Calculated properties

Q: What does r2SCAN meta-GGA give for the (010) surface of Sc5VRu6 (Cmmm, no. 65)?
A: The work function is 3.97 eV.